Calculated properties

[ωB97M-V/SMD//B3LYP-D4 with no outer waters and a literature proton hydration energy] the aqueous half-reaction [Ti(OH)4(H2O)2] + e⁻ ⇌ [Ti(OH)4(H2O)]⁻ + H2O (remark: this method missed its lab check; the method's mean absolute error on like measurements is 0.49 V): standard reduction potential vs SHE = -0.86 V
[ωB97M-V/C-PCM//B3LYP-D4 with no outer waters] the aqueous half-reaction [WO(OH)4(H2O)]⁻ + H⁺ + e⁻ ⇌ [W(OH)5(H2O)]⁻ (remark: the same calculation in ωB97M-V/SMD missed its lab check): standard reduction potential vs SHE = -1.25 V
[r2SCAN-D4/SMD//B3LYP-D4 with 12 explicit outer waters] aqueous half-reaction [TiCl(H2O)5]³⁺ + e⁻ ⇌ [TiCl(H2O)5]²⁺ (remark: the method's mean absolute error on like measurements is 0.30 V): standard reduction potential vs SHE = -0.03 V
[r2SCAN-D4/SMD//B3LYP-D4 with 12 explicit outer waters] aqueous half-reaction [Cu(OH)3(H2O)] + H2O + e⁻ ⇌ [Cu(OH)3(H2O)2]⁻ (remark: the method's mean absolute error on like measurements is 0.30 V): standard reduction potential vs SHE = 1.07 V
[LC-ωPBE-D3(BJ)/SMD//B3LYP-D4 with no outer waters] aqueous half-reaction [Pd(OH)4(H2O)2] + 2 H⁺ + 2 e⁻ ⇌ [Pd(OH)2(H2O)2] + 2 H2O (remark: the same calculation in ωB97M-V/SMD missed its lab check; the method's mean absolute error on like measurements is 0.44 V): standard reduction potential vs SHE = 1.71 V
[ωB97M-V/C-PCM//B3LYP-D4 with no outer waters] the aqueous half-reaction [Ru(OH)2(H2O)4]⁺ + H⁺ + e⁻ ⇌ [Ru(OH)(H2O)5]⁺ (remark: the same calculation in ωB97M-V/SMD missed its lab check): standard reduction potential vs SHE = 0.22 V
[PBE0-D3(BJ)/SMD//B3LYP-D4 with no outer waters and a literature proton hydration energy] aqueous half-reaction [Cu(CH4N2O)(H2O)5]²⁺ + e⁻ ⇌ [Cu(CH4N2O)(H2O)2]⁺ + 3 H2O, ligand, in any protonation state: urea (remark: the same calculation in ωB97M-V/SMD missed its lab check; the method's mean absolute error on like measurements is 0.38 V): standard reduction potential vs SHE = 0.50 V
[PBE0-D3(BJ)/SMD//B3LYP-D4 with no outer waters and a literature proton hydration energy] aqueous half-reaction [MoO2(OH)(H2O)3]⁺ + e⁻ ⇌ [MoO(OH)3(H2O)] + H2O (remark: the same calculation in ωB97M-V/SMD missed its lab check; the method's mean absolute error on like measurements is 0.38 V): standard reduction potential vs SHE = 0.40 V
[r2SCAN-D4/SMD//B3LYP-D4 with no outer waters and a literature proton hydration energy] aqueous half-reaction [Mn(OH)3(H2O)3] + e⁻ ⇌ [Mn(OH)3(H2O)]⁻ + 2 H2O (remark: the same calculation in ωB97M-V/SMD missed its lab check; the method's mean absolute error on like measurements is 0.26 V): standard reduction potential vs SHE = -0.74 V
[ωB97M-V/C-PCM//B3LYP-D4 with no outer waters and a literature proton hydration energy] aqueous half-reaction [Cu(C7H3NO4)(H2O)2] + e⁻ ⇌ [Cu(C7H3NO4)(H2O)]⁻ + H2O, ligand, in any protonation state: dipicolinate (remark: the same calculation in ωB97M-V/SMD missed its lab check): standard reduction potential vs SHE = 0.04 V
[PBE0-D3(BJ)/SMD//B3LYP-D4 with 12 explicit outer waters] aqueous half-reaction [SbOF2(OH)3]²⁻ + 2 H⁺ + 2 e⁻ ⇌ [SbF2(OH)3]²⁻ + H2O (remark: the method's mean absolute error on like measurements is 0.19 V; a species often fell apart among outer waters): standard reduction potential vs SHE = 0.54 V
[ωB97M-V/SMD//B3LYP-D4 with no outer waters and a literature proton hydration energy] aqueous half-reaction [Cu(NH3)2(H2O)4]²⁺ + e⁻ ⇌ [Cu(NH3)2]⁺ + 4 H2O (remark: this method missed its lab check; the method's mean absolute error on like measurements is 0.49 V): standard reduction potential vs SHE = 0.87 V
[r2SCAN-D4/SMD//B3LYP-D4 with 12 explicit outer waters] aqueous half-reaction [MoOF2(OH)(H2O)2] + e⁻ ⇌ [MoF2(OH)3(H2O)]⁻ (remark: the method's mean absolute error on like measurements is 0.30 V): standard reduction potential vs SHE = -0.75 V
[r2SCAN-D4/SMD//B3LYP-D4 with no outer waters and a literature proton hydration energy] aqueous half-reaction [CrF4(H2O)2]⁻ + e⁻ ⇌ [CrF4]²⁻ + 2 H2O (remark: the same calculation in ωB97M-V/SMD missed its lab check; the method's mean absolute error on like measurements is 0.26 V): standard reduction potential vs SHE = -1.64 V
[LC-ωPBE-D3(BJ)/SMD//B3LYP-D4 with no outer waters and a literature proton hydration energy] the aqueous half-reaction [Ni(OH)2(H2O)4]⁺ + e⁻ ⇌ [Ni(OH)2(H2O)4] (remark: the same calculation in ωB97M-V/SMD missed its lab check; the method's mean absolute error on like measurements is 0.44 V): standard reduction potential vs SHE = 1.37 V
[PBE0-D3(BJ)/SMD//B3LYP-D4 with no outer waters and a literature proton hydration energy] aqueous half-reaction [Co(OH)3(H2O)3] + e⁻ ⇌ [Co(OH)3(H2O)]⁻ + 2 H2O (remark: the same calculation in ωB97M-V/SMD missed its lab check; the method's mean absolute error on like measurements is 0.38 V): standard reduction potential vs SHE = 1.16 V
[PBE0-D3(BJ)/SMD//B3LYP-D4 with 12 explicit outer waters] aqueous [Au(OH)2(H2O)2]⁺/[Au(OH)2]⁻ redox couple (2 e⁻, 2 H2O released on reduction) (remark: the method's mean absolute error on like measurements is 0.19 V): standard reduction potential vs SHE = 0.97 V
[r2SCAN-D4/SMD//B3LYP-D4 with no outer waters and a literature proton hydration energy] aqueous half-reaction [CoF4(H2O)2]⁻ + e⁻ ⇌ [CoF4]²⁻ + 2 H2O (remark: the same calculation in ωB97M-V/SMD missed its lab check; the method's mean absolute error on like measurements is 0.26 V): standard reduction potential vs SHE = 0.50 V
[LC-ωPBE-D3(BJ)/SMD//B3LYP-D4 with no outer waters and a literature proton hydration energy] aqueous half-reaction [WO3(OH)]⁻ + 2 H2O + e⁻ ⇌ [WO(OH)5]²⁻ (remark: the same calculation in ωB97M-V/SMD missed its lab check; the method's mean absolute error on like measurements is 0.44 V): standard reduction potential vs SHE = -1.69 V
[PBE0-D3(BJ)/SMD//B3LYP-D4 with 12 explicit outer waters] the aqueous half-reaction [Pd(OH)3(H2O)3]⁺ + 2 e⁻ ⇌ [Pd(OH)3(H2O)]⁻ + 2 H2O (remark: the method's mean absolute error on like measurements is 0.19 V): standard reduction potential vs SHE = 1.24 V
[ωB97M-V/SMD//B3LYP-D4 with no outer waters] the aqueous half-reaction [Sb(OH)6]⁻ + 2 H⁺ + 2 e⁻ ⇌ [Sb(OH)4]⁻ + 2 H2O (remark: this method missed its lab check; the method's mean absolute error on like measurements is 0.49 V): standard reduction potential vs SHE = 0.36 V
[ωB97M-V/C-PCM//B3LYP-D4 with no outer waters and a literature proton hydration energy] aqueous half-reaction [Ir(OH)5(H2O)]⁻ + e⁻ ⇌ [Ir(OH)5(H2O)]²⁻ (remark: the same calculation in ωB97M-V/SMD missed its lab check): standard reduction potential vs SHE = -0.70 V
[r2SCAN-D4/SMD//B3LYP-D4 with 12 explicit outer waters] aqueous half-reaction [MoO2F3(OH)]²⁻ + H⁺ + e⁻ ⇌ [MoOF3(OH)2]²⁻ (remark: the method's mean absolute error on like measurements is 0.30 V): standard reduction potential vs SHE = -0.14 V
[r2SCAN-D4/SMD//B3LYP-D4 with 12 explicit outer waters] the aqueous half-reaction [Au(H2O)4]³⁺ + 2 e⁻ ⇌ [Au(H2O)2]⁺ + 2 H2O (remark: the method's mean absolute error on like measurements is 0.30 V): standard reduction potential vs SHE = 1.20 V